DFT results

formula  space group  case  theory  result
NNa9Te3  No. 221  -  PBEsol+D3(BJ)  shear modulus (VRH average) 16.26 GPa; Hill-averaged Young's modulus 40.62 GPa; stiffness matrix element C11 44.31 GPa; stiffness matrix element C12 18.29 GPa; stiffness matrix element C44 18.88 GPa
H5InK2  No. 123  -  PET-OMat-S (machine-learned potential)  shear modulus (VRH average) 8.37 GPa; Hill-averaged Young's modulus 21.18 GPa; stiffness matrix element C11 28.88 GPa; stiffness matrix element C12 1.47 GPa; stiffness matrix element C13 7.35 GPa; stiffness matrix element C33 53.81 GPa
Hg2KPb2Rb3  No. 6  -  PET-OMAD-S (machine-learned potential)  shear modulus (VRH average) 5.71 GPa; Hill-averaged Young's modulus 14.53 GPa; polycrystalline Poisson's ratio ν (Hill average) 0.271; longitudinal sound speed in the polycrystalline material 1.790 km/s; speed of sound (shear waves, polycrystal) 1.003 km/s; Debye temperature derived from elastic moduli 96.70 K
Mg2O7Zn5  No. 44  Imm2 order with 29% unlike pairs  MACE-MPA-0 (machine-learned potential)  shear modulus (VRH average) 43.66 GPa; Hill-averaged Young's modulus 117.5 GPa; polycrystalline Poisson's ratio ν (Hill average) 0.345; longitudinal sound speed in the polycrystalline material 6.279 km/s; speed of sound (shear waves, polycrystal) 3.055 km/s; Debye temperature derived from elastic moduli 442.0 K